Calculated properties

crystal & system & method & remark & energy barrier for moving the defect-free domain wall over the same wall area [eV] \\
\hline
Pb-site vacancy defect within a 180° ferroelectric domain wall lying in the (100) plane of tetragonal PbTiO$_3$ & a, b lattice-matched to SrTiO$_3$, defect charge -2 e, position (0, 0, 0) in fractions of the non-polar parent unit cell, 1 defect/65 Å² of domain wall, wall constrained to stay flat while moving & r2SCAN on r2SCAN+rVV10 geometries & not checked against measurements & 0.331 \\
Al vacancy at the 180° domain wall on (10$\bar{1}$0) in wurtzite AlN & zigzag inversion domain boundary (IDB*), charge state q = -3, one defect per 185 Å² of wall, planar wall motion & HSE06 on r2SCAN+rVV10 geometries & not checked against measurements & 5.947 \\
N substituting for O at a (11$\bar{2}$0)-oriented 180° domain wall in R3c LiNbO$_3$ & wall of Y type, charge -1, defect at (0.875, 0.25, 0.625) in the non-polar parent phase's rhombohedral cell, coverage of one defect per 82 Å² of wall & r2SCAN on r2SCAN+rVV10 geometries & not checked against measurements & 0.214 \\
Sn in place of Al at the 180° domain wall on (11-20) in wurtzite AlN & the armchair inversion boundary, charge +1, one defect per 107 Å² of wall, wall moving held flat & HSE06 on r2SCAN+rVV10 geometries & not checked against measurements & 2.017 \\
Ti in place of Al at the 180° domain wall on (21-30) in wurtzite AlN & an IDB* with a kink every 2½ cells, whose step moves those kinks, charge +1, one defect per 82 Å² of wall & HSE06 on r2SCAN+rVV10 geometries & not checked against measurements & 1.011 \\
paired La_Hf and V_O at the 180° DW on (010) in o-HfO$_2$ (Pca2_1) & sign change of the tetragonal order parameter at a locally Pbca wall, polar sheets in register, charge +1 defect at (x, y, z) = (0, 0, 0) and (-0.25, -0.25, 0.25) of the nonpolar parent cell, 3-fold O site, one such defect every 53 Å² of wall, O crosses the metal plane during wall migration & LDA on r2SCAN+rVV10 geometries & not checked against measurements & 0.840 \\
a proton bound to O at the head-to-tail 90° domain wall on (101) in tetragonal PbTiO3 & charge +1, defect at (0.5, 0.5, 0) of the non-polar parent's cell, one defect per 89 Å² of wall & r2SCAN on r2SCAN+rVV10 geometries & not checked against measurements; a lower bound & 0.047 \\
Si in place of Al at the 180° domain wall on (10-10) in wurtzite AlN & the zigzag inversion boundary IDB*, at -2% biaxial strain across the polar axis, charge +1, one defect per 92 Å² of wall, wall moving held flat & r2SCAN+rVV10 & not checked against measurements & 3.814 \\
N-doped 180° (010) domain wall (N on the O site) in the polar orthorhombic Pca2_1 phase of HfO$_2$ & with the tetragonal pattern kept and the polar layers in register, at -1% biaxial strain across the polar axis, charge -1, defect at (0.25, 0.25, 0.25) of the non-polar parent's cell, 4-fold O site, one defect per 53 Å² of wall, wall moving with oxygen staying in its cation tetrahedron & HSE06 on r2SCAN+rVV10 geometries & not checked against measurements & 0.193 \\
Si in place of Hf at the 180° domain wall on (100) in polar orthorhombic (Pca21) Hf0.5Zr0.5O2 & with the tetragonal pattern reversed and the polar layers in register, cations ordered in planes that alternate along c, charge 0, defect at (0, 0, 0) of the non-polar parent's cell, one defect per 51 Å² of wall, wall moving with oxygen crossing the cation plane & LDA on r2SCAN+rVV10 geometries & not checked against measurements & 0.138 \\
paired La_Hf and V_O at the 180° DW on (010) in o-Hf$_{0.5}$Zr$_{0.5}$O$_2$ (Pca2_1) & Pbca-like DW, reversed tetragonal mode, in-register polar layers, c-layered cations, q = +1, pair at nonpolar parent positions (0, 0, 0) and (0.25, -0.25, 0.25), O site (CN = 3), A$_{DW}$ = 53 Å² per pair, DW motion via the through-cation-plane O path & HSE06 on r2SCAN+rVV10 geometries & not checked against measurements & 0.849 \\